DFT-r2SCAN run on Sc5Si2Sb in Fmmm, #69 finished: unit-cell parameter a = 10.24 Å, b lattice parameter = 10.24 Å, lattice constant c = 12.69 Å
DFT-PBEsol run on Co3NiAu2Cu2N2 in Fmmm finished: magnetic moment per atom = 0.35 Bohr magnetons per atom
DFT-r2SCAN run on KGeTaS5 in P-1, #2, Hf-on-Ta substitution, 1 in 6 finished: calculated max. energy gap near EF = 1.444 eV, calculated HOMO-LUMO energy gap ΔEHL = 0.000 eV
DFT-PBEsol run on Mo3Ge4Si2 in C2/m, #12 finished: density of states N(E) averaged over approximately EF ± 0.4 eV = 0.203 states/eV per atom
DFT-r2SCAN run on La13Zn2 in P-1, #2, neutral Zn monovacancy, 30-atom cell, La-rich finished: defect formation enthalpy ΔHf = 0.54 eV
DD-r²SCANH run on Cu2SiS3 in Cmc2_1, #36 finished: calculated max. energy gap near EF = 2.650 eV, calculated HOMO-LUMO energy gap ΔEHL = 2.650 eV [expt.: Cu2SiS3 (phase not stated): band gap 2.56 eV]
DFT-r2SCAN run on CsAc2F7 in Cmmm, #65 finished: electron effective mass = 0.56 mₑ
HSEsol run on VTeSe4 in C2/m, #12, 2D slab, 1 layer finished: ionization potential = 5.81 eV
DFT-HSE06 run on In3Al2NP4 in Cm, #8, neutral P monovacancy (next to 2 Al and 2 In), 30-atom cell finished: calculated HOMO-LUMO energy gap ΔEHL = 0.000 eV
DFT-HSE06 run on CaAl2O4 in P2_1/m, #11, Ag-on-Al substitution (site 2 of 2), 1 in 8 finished: calculated max. energy gap near EF = 3.207 eV, calculated HOMO-LUMO energy gap ΔEHL = 2.338 eV
DFT (LDA) run on W2Se3Te, S substituting for Se (site 1 of 3) in a sheet, 16.7% S (remark: doubtful) finished: ionization potential = 5.39 eV
DFT-HSE06 run on MgFe2 in P63/mmc, (10-10) surface, 4.1 Å film finished: calculated band gap = 0.00 eV
DFT-r2SCAN run on Au8Ag3Al2 in Cmmm, #65, Sn-on-Al substitution, 1 in 4 finished: density of states N(E) averaged over approximately EF ± 0.4 eV = 0.308 states/eV per atom
TASK run on K2PdS2(010) slab in Cmc2_1, #36, 17.2 Å film finished: ionization potential = 2.69 eV
DFT-r2SCAN run on Ca2BiAs in P4/mmm, (110) surface, 5.0 Å film finished: vacuum work function = 3.64 eV
HSE03 run on SrMn2SiGe in Cmcm, #63 (remark: doubtful: it includes the strain energy of another functional's geometry) finished: enthalpy of mixing ΔH_mix from the I4/mmm end members SrMn2Ge2 and SrMn2Si2 = 0.993 meV per atom